Computed values

a-InGaZnO4 at a low density of 5.53 g/cm³, O atom (bonded to 3 Ga; 2.97 Å from the defect) at an O vacancy holding one H (charge -1; as H on metal; the missing O was bonded to 1 In, 1 Ga and 1 Zn; nearest metals Zn at 1.8 Å, In at 2.4 Å, Ga at 2.8 Å, In at 2.9 Å and Zn at 3.0 Å) by r²SCAN (remark: such values missed their lab check; a learned potential made the glass; metals trap two of the electrons, and in HSE06 such forms are almost never as stable as charge +1; includes a lasting rearrangement of the glass) → ¹⁷O quadrupole coupling C_Q (eQV_zz/h) -4.47 MHz, electric field gradient asymmetry parameter 0.84